Computed values

With r²SCAN, we obtain for Al2Ti5 (C2/m) a mean Bader basin volume (Ti) of 14.9 Å³ and a mean Bader basin volume (Al) of 21.3 Å³.